Calculated properties

## pristine α-Al₂O₃(0001), surface Al atom (bonded to 3 O, and to O of the adsorbate; 0.2 Å above the adsorbate-free surface's top heavy atom) beside intact adsorbed N2O, surface coverage 0.73 nm⁻²
r2SCAN ΔSCF on r2SCAN+rVV10 geometries results
remark: its calibration, in a metal, may not carry over
core-level Al 2p3/2 binding energy (from the vacuum level of the adsorbate-free surface, calibrated to one measured line): 78.96 eV